Compound & Space group & System & Theory & Remark & ΔE$_{sub}$ [eV] \\
\hline
ordered Cd$_{0.5}$Hg$_{0.25}$Zn$_{0.25}$Te & R3m, #160 & substitutional aluminum on the mercury site, 1 in 4 & HSE06 hybrid DFT & doubtful & 0.38 \\
FeRh4Si2 & R-3m & Cr substituting for Fe, 1 in 4 & HSE06 hybrid DFT & doubtful: it includes the strain energy of another functional's geometry & 0.88 \\
CuInSiTe$_{4}$ & I$\bar{4}$, #82 & substitutional zinc on the copper site, 1 in 5 & DFT-LDA & doubtful: it includes the strain energy of another functional's geometry & 0.18 \\
ordered Ga$_{0.25}$Al$_{0.75}$P$_{0.25}$As$_{0.75}$ & Amm2, #38 & substitutional cadmium on the aluminum site (next to 4 As), 1 in 18 & DFT (PBEsol) & doubtful: it relaxed to a cell whose proportions differ from the given one's by over 8% & 1.68 \\
CdAs$_{2}$ & I4$_{1}$22, #98 & substitutional bismuth on the arsenic site, 1 in 16 & rVV10 & doubtful: it includes the strain energy of another functional's geometry & 0.36 \\
InGa$_{2}$N$_{3}$ & Pmn2$_{1}$, #31 & substitutional lead on the indium site, 1 in 4 & r2SCAN meta-GGA & - & 2.46 \\
Sc$_{3}$ZrCo$_{8}$ & R3m, #160 & substitutional hafnium on the scandium site (next to 12 Co, 1 Sc and 3 Zr), 1 in 9 & HSE06 hybrid DFT & - & 0.01 \\
Sc$_{2}$Pd$_{2}$Ag & P4/mbm, #127 & substitutional nickel on the palladium site, 1 in 12 & DFT (PBEsol) & - & 0.66 \\